First-principles data

r2SCAN+rVV10 gives a single hafnium adatom at a close-packed step of Al(100) (remark: this method missed its lab check on metal adatoms; the adatom is metastable, as it's lower once it enters or rearranges the surface) an adsorption energy at the step's foot, from the free atom (negative if bound) of -5.254 eV.

HSE06 predicts that N on O's site next to N on O's site in HfZrO4 [Pc] (polar orthorhombic phase, Hf and Zr in alternate (001) planes, charge -1, spin 1/2, on the O site with 2 Hf and 1 Zr at a mean 2.11 Å and the O site with 2 Hf and 2 Zr at a mean 2.19 Å, about C1 symmetry, nucleus: Hf with 1 N at 2.10 Å and 6 O at 2.11 to 2.25 Å, 2.1 Å from the atom with the most spin) (remark: this charge is never the stable one; the isotropic part lacks core polarization) has an isotropic ¹⁷⁷Hf hyperfine coupling a of -26.0 MHz and an axial ¹⁷⁷Hf hyperfine coupling b (A∥ = a + 2b) of 0.73 MHz.

optB86b-vdW predicts that the HfSe₂ monolayer supported on a polar α-In₂Se₃-like In₂S₃ monolayer (cells: 1×1 on 1×1, polar layer: strained to match, dipole toward HfSe₂, fourfold side at the interface) (remark: not checked against measurements) has an electrostatic potential step (vacuum above minus below) of 1.491 V.

LAK on r2SCAN geometries predicts that an O atom (bonded to 1 Ga and 2 Zn; 3.08 Å from the defect) at interstitial H (charge -1; as H on metal; nearest metals Ga at 1.6 Å, Zn at 2.9 Å, Zn at 3.1 Å, Ga at 3.2 Å and Zn at 3.4 Å) in non-crystalline Ga-Zn oxide of metal composition Ga:Zn = 1:2 (remark: such values missed their lab check; a learned potential made the glass; usually not the lowest form at this charge; the sign means little, as η is near 1) has a quadrupole coupling C_Q of ¹⁷O of 4.36 MHz.

HSE06 predicts that a S-for-O substitution (S(O)) in baddeleyite (zirconia) (charge -1, spin 1/2, on the O site with 3 Zr at a mean 2.09 Å, about C1 symmetry, nucleus: Zr with 7 O at 2.06 to 2.30 Å, 5.63 Å from the atom with the most spin) (remark: hardly checked against measurements for such a metal; the orbital term is left out, and may be large; the isotropic part lacks core polarization) has an axial ⁹¹Zr hyperfine coupling b (A∥ = a + 2b) of 0.30 MHz.

RPBE ΔSCF on r2SCAN+rVV10 geometries gives a surface Co atom (bonded to 9 Co, and to Br of the adsorbate; level with the adsorbate-free surface's top heavy atom; one of 8 alike) beside reacted SiBr4 (split into BrSi (on Co) and 3 × Br (on Co)) on Co(0001) (clean surface) (surface coverage 1.19 nm⁻²) (remark: its lab check passed, but had no case like this; its calibration, in a metal, may not carry over; other products may be lower; about the mean of a spin-split line) a core-level Co 2p3/2 binding energy (from the Fermi level, calibrated to one measured line) of 778.10 eV.

r2SCAN ΔSCF gives an O atom (neighbours Zn at 1.93 Å (which has 4 O), In at 2.14 Å (5 O), In at 2.16 Å (6 O), In at 2.47 Å (5 O); 2.23 Å from the defect) at an O vacancy holding one H (charge -1; as H on metal; the missing O was bonded to 3 In and 1 Zn; nearest metals In at 1.8 Å, In at 2.1 Å, Zn at 2.2 Å, In at 2.3 Å and Ga at 3.2 Å) in amorphous In-Ga-Zn-O (In:Ga:Zn = 2:1:1) (remark: not checked against measurements; a learned potential made the glass; it may ionize in a larger cell; metals trap two of the electrons, and in HSE06 such forms are almost never as stable as charge +1; without the cell's charged background, about 0.2 eV higher per unit of positive charge) a core-level O 1s binding-energy shift (relative to its element's mean in the defect-free film) of -0.72 eV.

r2SCAN with half a core hole gives an O atom (neighbours In at 2.05 Å (which has 5 O), In at 2.13 Å (4 O), In at 2.19 Å (5 O); 3.24 Å from the defect) at an O vacancy (charge 0; the missing O was bonded to 3 In and 1 Zn; nearest metals In at 2.0 Å, In at 2.1 Å, In at 2.5 Å, Zn at 2.8 Å and In at 3.0 Å) in amorphous In-Zn oxide (In:Zn = 2:1) (1 eV broadening, energy scale calibrated to ZnO's measured peak) (remark: such values missed their lab check; a learned potential made the glass; it may ionize in a larger cell) an onset of the O K-edge absorption (where the cross-section reaches 0.25 Mb) of 530.09 eV, a centroid of the O K-edge absorption (over 528 to 548 eV) of 538.04 eV, a peak energy of the O K-edge absorption (1st of 2 peaks) of 532.5 eV and a peak energy of the O K-edge absorption (2nd of 2 peaks) of 535.0 eV.

rev-vdW-DF2//r2SCAN+rVV10 predicts that SiF₄ on GaN(0001) where each top Ga atom carries either NH₂ (three in four) or NH₃ (one in four) (not dissociated, surface concentration 0.95E14 cm-2) (remark: not checked against measurements; the slab has an unscreened polarization field) has an adsorption energy (negative if bound) of -0.23 eV.

HSE06 gives a S-for-O substitution next to a H interstitial (S(O)–Hᵢ) in beta-gallium oxide [C2/m] (O sublattice position coordinated by 3 Ga atoms, mean separation 1.91 Å, total spin magnetization 0 μB (charge state +3), 1 μB (charge state +2)) (remark: one charge is never the lowest (negative U); the pair isn't bound at some charges) a mass-weighted displacement ΔQ between the charge states (+3/+2) of 5.91 amu^½ Å and a largest displacement of an atom between the charge states (+3/+2) of 0.85 Å.

HSE06 gives a threefold-coordinated Si atom with one dangling bond and three O neighbours, near the interface between SiO₂ and Si₀.₅Ge₀.₅(001) strained to the Si lattice (3.6 Å into the amorphous SiO2 from interface 2, total charge 0, reaction: Si-F + H2O → Si-OH + HF) (remark: one path at one site in one model; the products have a lower arrangement; not checked against measurements) a reverse barrier of 0.61 eV and a reaction energy (final less initial state) of 0.68 eV.

RPBE predicts that a regular As-As bond near the interface of Al2O3 on As-terminated GaAs(001) (1.5 Å into the GaAs from interface 2, the lower As-terminated (001) face of GaAs against Al2O3, total charge 0, reaction: among the atoms of As-As + H2, a step that breaks As-As, As-H, As-H, O-Al and Al-H and forms As-H, As-H and As-H) (remark: one path at one site in one model; a more direct path may be much lower; more than one step, with one saddle converged; not checked against measurements) has a forward barrier of 0.80 eV and a reverse barrier of 1.06 eV.

TASK on r2SCAN geometries gives Si3Ge (P-4m2) with N on 1.56% of the Ge sites (1.9×10²⁰ cm⁻³) (ordered alloy, periodic array of neutral dopants, at the undoped r2SCAN lattice, site symmetry m, no spin-orbit coupling) (remark: not checked against measurements; another form is close in energy, and other methods may prefer it) an energy of the conduction valley at 0.33 of the way from Γ to Z relative to the band edge (undoped host) of 0.254 eV and a change on doping in the energy of the conduction valley at 0.33 of the way from Γ to Z relative to the band edge of 0.026 eV.

RPBE//rev-vdW-DF2 predicts that CHOH on Cp-precovered Rh(111) (1.9 Cp/nm²) (lateral cell area: 1.57 nm²) (remark: the same calculation in rev-vdW-DF2 missed its lab check on clean surfaces; the clean surface's cell may differ in width) has a change in adsorption energy from the clean surface (positive if weaker) of 0.12 eV.

HSE06 gives N on O's site next to N on O's site in anatase TiO2 [I41/amd] (charge +1, spin 1/2, about Cs symmetry, nucleus: Ti with 4 O at 1.88 to 1.93 Å and 2 N at 1.93 to 2.09 Å, 2.09 Å from the atom with the most spin) (remark: this charge is never the stable one) a net spin on the atom (in its Voronoi cell) of 0.030 electrons, a net p spin on the atom (in its PAW sphere) of -0.001 electrons and a net d spin on the atom (in its PAW sphere) of 0.027 electrons.

RPBE//r2SCAN+rVV10 predicts that the etch step *RuI + *I → RuI2(g) (the Ru is an adatom, and takes I from the terrace) on Ru(0001) + 1.0 I nm⁻² (terrace) (A = 1.01 nm² per surface cell) (remark: not checked against measurements; its electronic state is in doubt) has a reverse barrier (from the adsorbed products) of 0.10 eV.